DFT results

According to rev-vdW-DF2//r²SCAN+rVV10, MoO2Cl2 adsorbed on amorphous Ta2O5 with 4.7 OH per nm² (coverage 0.79 per nm², intact) (remark: not checked against measurements; distant slab atoms move, so it may depend on the cell's size; one small patch, and a learned potential made the glass; the surface is metastable, as it has a lower form) has an adsorption energy (negative if bound) of -1.29 eV. At the optB88-vdW//rev-vdW-DF2 level, MoO2(acac)2 adsorbed on Mo(321) precovered with 5.4 CH3 per nm² (1.67 nm² cell, acac: acetylacetonate) (remark: the same calculation in rev-vdW-DF2 missed its lab check on clean surfaces; the layer rearranges into a higher form than its reference, and a lower one may exist; the search may have missed a lower arrangement of the layer) shows an adsorption energy (negative if bound) of -4.83 eV. At the r²SCAN+rVV10//rev-vdW-DF2 level, SiH₄* on Ni/Si-terminated NiSi(111) precovered with 2.6 PF₃/nm² (1.16 nm² cell) (remark: the same calculation in rev-vdW-DF2 missed its lab check on clean surfaces) shows an adsorption energy (negative if bound) of -0.33 eV and a change in adsorption energy from the clean surface (positive if weaker) of -0.05 eV. According to optB88-vdW//rev-vdW-DF2, CH₃CH₂CHCH₂ adsorbed on the Rh (100) facet (remark: the same calculation in rev-vdW-DF2 missed its lab check) has an adsorption energy (negative if bound) of -1.52 eV and a formation energy (against CH4(g) and H2(g)) of 1.92 eV. At the r²SCAN+rVV10//rev-vdW-DF2 level, adsorbed SiH₃Cl on Si-terminated NbSi₂(101̄2) carrying 9.1 pre-adsorbed Cl per nm² (1.53 nm² cell) (remark: the same calculation in rev-vdW-DF2 missed its lab check on clean surfaces; the surface itself rearranges; the layer rearranges into a lower form than its reference; an adsorbed state may be short-lived; the layer has a lower arrangement that the search missed; the search may have missed a lower arrangement of the layer; may include a further rebuilding of the surface) shows an adsorption energy (negative if bound) of -0.29 eV. According to r²SCAN+rVV10//rev-vdW-DF2, adsorbed SiH₃N(CH₃)₂ on Si-terminated TaSi₂(101̄2) carrying 7.9 pre-adsorbed Cl per nm² (1.53 nm² cell) (remark: the same calculation in rev-vdW-DF2 missed its lab check on clean surfaces; the surface itself rearranges; the layer rearranges into a higher form than its reference, and a lower one may exist; an adsorbed state may be short-lived; it may split as it lands; the layer has a lower arrangement that the search missed; may include a further rebuilding of the surface) has an adsorption energy (negative if bound) of -0.58 eV and a change in adsorption energy from the clean surface (positive if weaker) of 1.24 eV. At the rev-vdW-DF2 level, the Cl adatom on O-precovered, Si-terminated Mo₃Si(110) (8.9 O/nm²) (1.35 nm² cell) (remark: this method missed its lab check on clean surfaces; the surface itself rearranges; the layer has a lower arrangement that the search missed) shows an adsorption energy (negative if bound) of -3.59 eV. At the r²SCAN+rVV10 level, CoCp(CO)2 adsorbed on Si(111), with one CH3 on each top Si atom (coverage 0.87 per nm², intact) (remark: not checked against measurements) shows an adsorption energy (negative if bound) of -0.44 eV.